Computed values

Within r2SCAN, TaV2Pt intermetallic (P42/mmc, no. 131) is found to have a mean net atomic charge of Ta from Bader analysis of 0.74 e, a mean net atomic charge of V from Bader analysis of 0.76 e and a mean net atomic charge of Pt from Bader analysis of -2.26 e. Within r2SCAN, KTi5S8 (potassium titanium sulfide) (C2/m, no. 12) is found to have a mean net atomic charge of K from Bader analysis of 0.85 e, a mean net atomic charge of Ti from Bader analysis of 1.70 e and a mean net atomic charge of S from Bader analysis of -1.17 e. BaNiRhGe2 (I-4m2) was studied in r2SCAN, where its mean net atomic charge of Ba from Bader analysis equals 1.28 e, its mean net atomic charge of Ni from Bader analysis equals -0.12 e, its mean net atomic charge of Rh from Bader analysis equals -0.61 e and its mean net atomic charge of Ge from Bader analysis equals -0.28 e. Within r2SCAN, CrMnAs (chromium manganese arsenide) (F-43m, no. 216) is found to have a mean net atomic charge of Cr from Bader analysis of 0.69 e, a mean net atomic charge of Mn from Bader analysis of 0.32 e and a mean net atomic charge of As from Bader analysis of -1.02 e.